Within r2SCAN, MnCo2NiC (P4/mmm) is found to have a net spin moment of 1.5 μB per atom. Within PBE+U, the cesium manganese palladium chloride Cs2MnPdCl6 (I4/mmm, tetragonal) is found to have a net spin moment of 0.0 μB per atom. the copper molybdenum oxide Cu3MoO6 (P-1, triclinic) was studied in r2SCAN (remark: the magnetic order is undecided), where its net spin moment equals 0.1 μB per atom. the Ho-Os-Cu compound Ho4OsCu3 (Pmn21, orthorhombic) was studied in r2SCAN (remark: 4f moments left out), where its net spin moment equals 0.0 μB per atom. Within r2SCAN, WO(PO4) (Pnma, orthorhombic) (remark: the magnetic order is undecided) is found to have a net spin moment of 0.1 μB per atom. Within r2SCAN+U, the titanium fluoride Ti7F27 (R-3, rhombohedral) (remark: the magnetic order is undecided) is found to have a net spin moment of 0.0 μB per atom. Within r2SCAN+U, the iron molybdenum oxide FeMo2O4 (I41/amd, tetragonal) (remark: the magnetic order is undecided) is found to have a net spin moment of 0.0 μB per atom. Within r2SCAN, Ti2MoIn (Fm-3m) is found to have a net spin moment of 0.0 μB per atom. the lanthanum titanium phosphide La3TiP5 (P63/mcm, hexagonal) was studied in r2SCAN, where its net spin moment equals 0.0 μB per atom. the lithium iron ruthenium oxide Li2Fe3RuO8 (P4332, cubic) was studied in r2SCAN+U (remark: the magnetic order is undecided), where its net spin moment equals 0.9 μB per atom. Within r2SCAN, strontium selenite (P21/m, monoclinic) is found to have a net spin moment of 0.0 μB per atom. Within r2SCAN, the Mg-Ir compound Mg2Ir (I4/mmm, tetragonal) is found to have a net spin moment of 0.0 μB per atom.